Computed values

compound	symmetry	theory	remark	magnetic moment per atom [Bohr magnetons per atom]
triclinic Be3Te8SeO16F12	#1	HSE06+D3	-	0.00
CaLaO2	I41/amd	r2SCAN	-	0.00
rhombohedral GaZnAsPo	#160	r2SCAN	-	0.00
Y5Si2	C2/m	r2SCAN	-	0.00
tetragonal GaKTe2	#140	r2SCAN	-	0.00
Sc3B	R-3m	r2SCAN	the magnetic order is undecided	0.31
orthorhombic Mn3SiSe5	#21	r2SCAN+rVV10	-	0.00
tetragonal AlCu5Te4	#111	r2SCAN	-	0.00